First-principles data

Within HSE06 hybrid DFT, Cu on Si's site in 4H-SiC (P63mc) (4H polytype, charge +1, spin 1, on the hexagonal site of Si, about C1 symmetry, nucleus: C with 4 Si at 1.88 to 1.89 Å, 2.98 Å from the atom with the most spin) is found to have an A(¹³C) principal value (smallest in magnitude) of 3.20 MHz, an intermediate-magnitude principal value of the ¹³C hyperfine tensor of 3.33 MHz, a principal ¹³C hyperfine coupling constant of largest magnitude of 10.3 MHz and a core spin-polarisation contribution to the ¹³C Fermi contact term of -2.43 MHz.
Within HSE06 hybrid DFT, interstitial C next to interstitial H in C (Fd-3m) (charge 0, spin 1/2, about Cs symmetry, nucleus: C with 4 C at 1.49 to 1.56 Å, 2.21 Å from the atom with the most spin, mean of 2 alike) is found to have an A(¹³C) principal value (smallest in magnitude) of 33.7 MHz, an intermediate-magnitude principal value of the ¹³C hyperfine tensor of 34.4 MHz, a principal ¹³C hyperfine coupling constant of largest magnitude of 44.2 MHz and a core spin-polarisation contribution to the ¹³C Fermi contact term of -2.24 MHz.